At the PBEsol level, half-Heusler TiIrAs in F4̄3m, No. 216 shows an atomic volume of 16.9 A^3/atom.
According to r2SCAN, rhombohedral HgGa₄As₄Se in R3m, No. 160 has an atomic volume of 23.9 A^3/atom.
According to HSE06, cubic Co₃Si in Fm3̄m, No. 225 has an atomic volume of 10.9 A^3/atom.
According to PET-OMat-S (machine-learned potential), orthorhombic MoCo₂ in Immm, No. 71 has an atomic volume of 12.1 A^3/atom.